At the PBEsol level, HfO2 (Pca21) (-3% biaxial strain in the (001) plane) shows an E_strained − E_unstrained of 31.17 meV atom⁻¹ and a ⟨σ_∥⟩ (tension positive) of -15.66 GPa.
At the HSEsol level, NbRuPdCu (Pmmm) shows a calculated E_g of 0.00 eV.